Computed values

Crystal & Symmetry & System & Theory & Remark & Result & lab value \\
\hline
Cd3Te2S & Cc & temperature: 300 & r2SCAN meta-GGA & - & lattice thermal conductivity in its best direction at 300 K by the Boltzmann equation in r2SCAN 3.90 W/(m K); mean lattice thermal conductivity with one isotope of each element at 300 K by the Boltzmann equation in r2SCAN 3.61 W/(m K); share of the heat-carrying phonons' scattering that is by four-phonon collisions at 300 K by the Boltzmann equation in r2SCAN 20.7 %; free path beyond which half of the heat is carried at 300 K by the Boltzmann equation in r2SCAN 172.5 nm; lattice thermal conductivity along a at 300 K by the Boltzmann equation in r2SCAN 3.66 W/(m K); lattice thermal conductivity along b at 300 K by the Boltzmann equation in r2SCAN 3.33 W/(m K) & - \\
monoclinic La$_{3}$Ge$_{2}$Cl & C2/m & temperature: 300 & r2SCAN meta-GGA & without scattering by electrons; metallic, and in good metals electrons carry most of the heat; the lattice part leaves out scattering by electrons, so may be too high & lattice thermal conductivity in its best direction at 300 K by the Boltzmann equation in r2SCAN 4.42 W/(m K); mean lattice thermal conductivity with one isotope of each element at 300 K by the Boltzmann equation in r2SCAN 3.92 W/(m K); lattice thermal conductivity along a at 300 K by the Boltzmann equation in r2SCAN 4.40 W/(m K); lattice thermal conductivity along b at 300 K by the Boltzmann equation in r2SCAN 4.05 W/(m K); lattice thermal conductivity along c at 300 K by the Boltzmann equation in r2SCAN 3.42 W/(m K) & - \\
cubic RuSn & P2$_{1}$3 & - & r2SCAN meta-GGA & - & lattice thermal conductivity in its best direction at 300 K by the Boltzmann equation in r2SCAN 5.04 W/(m K) & - \\
rhombohedral stannum indium sulfide & R3m & - & r2SCAN+rVV10 & - & lattice thermal conductivity in its best direction at 300 K by the Boltzmann equation in r2SCAN 3.63 W/(m K) & - \\
orthorhombic SrSc$_{2}$Te$_{4}$ & Pnma & - & r2SCAN meta-GGA & - & lattice thermal conductivity in its best direction at 300 K by the Boltzmann equation in r2SCAN 2.70 W/(m K) & - \\
monoclinic LaCoN$_{3}$ & C2/m & - & r2SCAN meta-GGA & - & lattice thermal conductivity in its best direction at 300 K by the Boltzmann equation in r2SCAN 4.02 W/(m K); rise in the lattice thermal conductivity in r2SCAN at 300 K with one isotope of each element 0 % & - \\
rhombohedral La$_{3}$ScS$_{6}$ & R$\bar{3}$ & - & r2SCAN+rVV10 & - & lattice thermal conductivity in its best direction at 300 K by the Boltzmann equation in r2SCAN 3.04 W/(m K) & - \\
theta-aluminum(III) oxide & - & - & r2SCAN+rVV10 & - & lattice thermal conductivity in its best direction at 300 K by the Boltzmann equation in r2SCAN 53.54 W/(m K) & - \\
rhombohedral RhTe$_{6}$I$_{3}$ & R$\bar{3}$c & - & r2SCAN+rVV10 & - & lattice thermal conductivity in its best direction at 300 K by the Boltzmann equation in r2SCAN 1.79 W/(m K) & - \\
orthorhombic silver sesquioxide & Fdd2 & - & r2SCAN meta-GGA & - & lattice thermal conductivity in its best direction at 300 K by the Boltzmann equation in r2SCAN 33.57 W/(m K) & - \\
tetragonal CdZn$_{4}$Se$_{5}$ & I$\bar{4}$m2 & - & r2SCAN+rVV10 & - & lattice thermal conductivity in its best direction at 300 K by the Boltzmann equation in r2SCAN 8.13 W/(m K) & - \\
orthorhombic EuGd$_{2}$Te$_{4}$ & Pnma & temperature: 300 & r2SCAN meta-GGA & without scattering by spins & lattice thermal conductivity in its best direction at 300 K by the Boltzmann equation in r2SCAN 1.26 W/(m K); mean lattice thermal conductivity with one isotope of each element at 300 K by the Boltzmann equation in r2SCAN 0.83 W/(m K); lattice thermal conductivity along a at 300 K by the Boltzmann equation in r2SCAN 0.49 W/(m K); lattice thermal conductivity along b at 300 K by the Boltzmann equation in r2SCAN 1.26 W/(m K); lattice thermal conductivity along c at 300 K by the Boltzmann equation in r2SCAN 0.73 W/(m K) & - \\
tetragonal Zr$_{3}$GeO$_{8}$ & I$\bar{4}$2m & - & r2SCAN meta-GGA & - & lattice thermal conductivity in its best direction at 300 K by the Boltzmann equation in r2SCAN 4.76 W/(m K) & - \\
alpha-lanthanum metaborate & - & - & r2SCAN meta-GGA & - & lattice thermal conductivity in its best direction at 300 K by the Boltzmann equation in r2SCAN 10.23 W/(m K) & - \\
hexagonal lanthanum oxysulphide & P$\bar{3}$m1 & temperature: 300 & r2SCAN meta-GGA & - & lattice thermal conductivity in its best direction at 300 K by the Boltzmann equation in r2SCAN 11.66 W/(m K); mean lattice thermal conductivity with one isotope of each element at 300 K by the Boltzmann equation in r2SCAN 10.66 W/(m K); share of the heat-carrying phonons' scattering that is by four-phonon collisions at 300 K by the Boltzmann equation in r2SCAN 4.0 %; free path beyond which half of the heat is carried at 300 K by the Boltzmann equation in r2SCAN 74.2 nm; lattice thermal conductivity along a at 300 K by the Boltzmann equation in r2SCAN 11.66 W/(m K); lattice thermal conductivity along b at 300 K by the Boltzmann equation in r2SCAN 11.66 W/(m K) & thermal conductivity 0.05 W/(cm K) (hexagonal, single crystal) \\
cubic OsGe & P2$_{1}$3 & - & r2SCAN meta-GGA & - & lattice thermal conductivity in its best direction at 300 K by the Boltzmann equation in r2SCAN 9.07 W/(m K) & - \\
CdZn3S4 & P-43m & - & r2SCAN+rVV10 & - & lattice thermal conductivity in its best direction at 300 K by the Boltzmann equation in r2SCAN 14.66 W/(m K) & - \\
trigonal Na$_{2}$CdTeS & P3m1 & - & r2SCAN meta-GGA & - & lattice thermal conductivity in its best direction at 300 K by the Boltzmann equation in r2SCAN 1.17 W/(m K) & - \\
rhombohedral SrZrN$_{2}$ & R$\bar{3}$m & - & r2SCAN meta-GGA & - & lattice thermal conductivity in its best direction at 300 K by the Boltzmann equation in r2SCAN 4.96 W/(m K) & - \\
α-quartz-type gallium(III) arsenate & - & - & r2SCAN meta-GGA & - & lattice thermal conductivity in its best direction at 300 K by the Boltzmann equation in r2SCAN 5.79 W/(m K) & - \\
K3SbSe4 & R3c & - & r2SCAN+rVV10 & - & lattice thermal conductivity in its best direction at 300 K by the Boltzmann equation in r2SCAN 0.35 W/(m K); rise in the lattice thermal conductivity in r2SCAN with dispersion forces at 300 K with one isotope of each element 0.9 % & - \\
orthorhombic Mg$_{2}$Cd$_{3}$Se$_{5}$ & Cmc2$_{1}$ & temperature: 300 & r2SCAN+rVV10 & - & lattice thermal conductivity in its best direction at 300 K by the Boltzmann equation in r2SCAN 3.89 W/(m K); mean lattice thermal conductivity with one isotope of each element at 300 K by the Boltzmann equation in r2SCAN 3.22 W/(m K); share of the heat-carrying phonons' scattering that is by four-phonon collisions at 300 K by the Boltzmann equation in r2SCAN 19.3 %; free path beyond which half of the heat is carried at 300 K by the Boltzmann equation in r2SCAN 106.5 nm; lattice thermal conductivity along a at 300 K by the Boltzmann equation in r2SCAN 2.76 W/(m K); lattice thermal conductivity along b at 300 K by the Boltzmann equation in r2SCAN 2.84 W/(m K) & - \\
monoclinic SrBi$_{2}$O$_{4}$ & C2/m & - & r2SCAN+rVV10 & - & lattice thermal conductivity in its best direction at 300 K by the Boltzmann equation in r2SCAN 4.94 W/(m K) & - \\
monoclinic OsSbTe & P2$_{1}$/c & - & r2SCAN+rVV10 & - & lattice thermal conductivity in its best direction at 300 K by the Boltzmann equation in r2SCAN 23.71 W/(m K) & - \\